Calculations on LaRhAl4Si2 (space group P4/mmm) with r²SCAN yield a λ of 0.45, a relative contribution of the three lowest phonon branches to λ of 32 %, a superconducting transition temperature of 0.75 K, a Tc (anisotropic) of 0.92 K, a McMillan superconducting critical temperature of 0.93 K and a Tc (Allen-Dynes) of 0.94 K.
Calculations on rhombohedral Rh3Pb2Se2 (space group R-3m, No. 166) with r²SCAN yield a λ of 0.48, a relative contribution of the three lowest phonon branches to λ of 27 %, a superconducting transition temperature of 0.60 K, a Tc (anisotropic) of 0.71 K, a McMillan superconducting critical temperature of 0.69 K and a Tc (Allen-Dynes) of 0.71 K.
With r²SCAN, we obtain for V5B6 (space group Cmmm) a λ of 0.24, a relative contribution of the three lowest phonon branches to λ of 14 %, a superconducting transition temperature of 0.00 K, a Tc (anisotropic) of 0.00 K, a phonon-enhanced Sommerfeld coefficient of 11 mJ/(K² mol of formula units) and a N(EF) for both spins of 0.34 per eV per atom.
With r²SCAN, we obtain for cubic La4Pd12Cu (space group Im-3m, No. 229) a λ of 0.12, a relative contribution of the three lowest phonon branches to λ of 24 %, a superconducting transition temperature of 0.00 K, a Tc (anisotropic) of 0.00 K, a phonon-enhanced Sommerfeld coefficient of 8.5 mJ/(K² mol of formula units) and a N(EF) for both spins of 0.19 per eV per atom.
With r²SCAN, we obtain for cubic Er4Rh7Sb6 (space group Im-3m, No. 229) a λ of 0.46, a relative contribution of the three lowest phonon branches to λ of 6 %, a superconducting transition temperature neglecting 4f magnetic moments of 0.63 K, a superconducting transition temperature from an anisotropic calculation without 4f moments of 0.72 K, a superconducting transition temperature from the McMillan equation without 4f moments of 0.71 K and a superconducting Tc^AD with 4f magnetism ignored of 0.72 K.
With r²SCAN, we obtain for trigonal LiYCu2P2 (space group P-3m1, No. 164) a λ of 0.11, a relative contribution of the three lowest phonon branches to λ of 28 %, a superconducting transition temperature of 0.00 K, a Tc (anisotropic) of 0.00 K, a phonon-enhanced Sommerfeld coefficient of 0.80 mJ/(K² mol of formula units) and a N(EF) for both spins of 0.05 per eV per atom.
With PBEsol with spin–orbit coupling, we obtain for hexagonal ScZrSnC (space group P6_3mc, No. 186) a λ of 0.18, a relative contribution of the three lowest phonon branches to λ of 17 %, a superconducting transition temperature of 0.00 K, a Tc (anisotropic) of 0.00 K, a phonon-enhanced Sommerfeld coefficient of 2.8 mJ/(K² mol of formula units) and a N(EF) for both spins of 0.25 per eV per atom.
Calculations on orthorhombic Sc4As3S (space group Cmmm, No. 65) with r²SCAN yield a λ of 0.19, a relative contribution of the three lowest phonon branches to λ of 8 %, a superconducting transition temperature of 0.00 K, a Tc (anisotropic) of 0.00 K, a phonon-enhanced Sommerfeld coefficient of 5.3 mJ/(K² mol of formula units) and a N(EF) for both spins of 0.24 per eV per atom.